Computed values

Cd5BeS3Se3 (space group P3m1), chlorine at the sulfur position (site 1 of 3), 1 in 12 by DFT (r2SCAN) => lattice parameter a 4.137 Å, c-axis lattice parameter 20.59 Å, average distance from the dopant site to its 4 nearest neighbors 2.751 Å, relative change in volume per atom 1.210 %
tetragonal ZrAl3 (100) surface, 6.0 Å film by DFT (PBEsol) => E_vac − E_F 4.35 eV; vs measured: ZrAl3 (phase not stated): work function 3.31 eV (1400 K, approximate)